Calculated properties

DFT (PBE) run on TiO₂, free-standing 2D crystal finished: average two-dimensional elastic modulus E_2D = 152.9 N/m
MACE-MPA-0 (machine-learned potential) run on VSSe, free-standing 2D crystal finished: average two-dimensional elastic modulus E_2D = 86.20 N/m